Calculated properties

crystal  symmetry  case  functional  result
(011) CaGdZn4 surface  Imm2, orthorhombic  -  RPBE  ΔE_ads(OH) at the RPBE level -1.44 eV; DFT (RPBE) adsorption energy for Cl* -2.23 eV; E_ads(Cl) − E_ads(OH) (RPBE) -0.781 eV
Bi17Sc6AlO36  P1, triclinic  -  r2SCANh  E_f -1.92 eV atom⁻¹
SrInReO6  P-31c, trigonal  -  r²SCAN  theoretical density 6.11 g/cc; signed distance to the hull of all other phases (positive above) 120 meV atom⁻¹; energy of cohesion 5.30 eV atom⁻¹
(100) Ni4AuAl3 surface  P4/mmm, tetragonal  spin-paired calculation  r²SCAN  surface formation energy 1.83 J m⁻²